harmonic transition-state theory on r2SCAN+rVV10//rev-vdW-DF2 run on reaction AlH3(N(CH3)3)* → AlH3* + N(CH3)3* on Al-terminated γ-TiAl(110) precovered with 3.7 N(CH3)2 per nm², slab cell with a surface area of 1.37 nm² (remark: the same calculation in rev-vdW-DF2 missed its lab check on clean surfaces' barriers; the layer rearranges into a higher form than its reference, and a lower one may exist; an adsorbed state may be short-lived; the barrier may be far too high, as the path may not begin at the reactant's lowest pose; the barrier may be far too high, as the top wasn't joined to the reactant; no saddle, as the path falls straight to the products; the slab's lower magnetic state isn't used; may be too fast, as any rise to the separated fragments isn't counted) finished: log10 of the forward rate coefficient in s⁻¹ at 200 °C = 5.3, log10 of the forward rate coefficient in s⁻¹ at 300 °C = 6.6, log10 of the forward rate coefficient in s⁻¹ at 400 °C = 7.5
r2SCAN run on O vacancy with added Cl near the interface of amorphous SiO2 on β-Ga2O3(-201), interface 1, 1.0 Å deep in β-Ga2O3 (remark: one site in one model; not checked against measurements) finished: passivation reaction energy (negative if exothermic) exchanging atoms with Cl2 molecules (Fermi level at mid-gap of β-Ga2O3) = -2.84 eV, passivation reaction energy (negative if exothermic) from HCl, releasing 1/2 H2 (Fermi level at mid-gap of β-Ga2O3) = -1.87 eV
PBEsol run on α-cristobalite SiO2(101) slab bearing 4.9 single silanols (≡Si-OH) per square nanometer of surface, band of the bend of OH bonded to Ru and Si (mixed with the bend of CH bonded to two C and Ru; one mode per cell) at the reacting site after the step Ru(chd)(CO)3 → Ru(chd)(CO)2* + CO (chd = 1,3-cyclohexadiene), 1.6 nm² per periodic cell (remark: not checked against measurements; the product may have lower forms) finished: I_IR per cell (E ⊥ surface) = 40 km/mol
HSE06 run on zirconium silicate (ZrSiO4) (I41/amd), missing O atom complexed with a P-for-Si substitution (v(O)–P(Si)), 0 charge state, S = 1/2, symmetry close to Cs finished: total spin-up minus spin-down population of the O atoms = 0.22 electrons, total spin-up minus spin-down population of the P atoms = 0.10 electrons, total spin-up minus spin-down population of the Si atoms = 0.01 electrons, total spin-up minus spin-down population of the Zr atoms = 0.66 electrons